Computed values

When Y3GeTe2 [I4/mmm] is calculated with r2SCAN, the bulk modulus is 63 GPa.

When Ti10O19 [P-1] is calculated with r2SCAN, the bulk modulus is 207 GPa.

When MgHfAs2 [Pnnm] is calculated with r2SCAN, the volume is 21 Å³/atom.

We ran r2SCAN on Cu2ZrHfGeSi [I4mm] and found that its net magnetization is 0.0 Bohr magnetons per atom.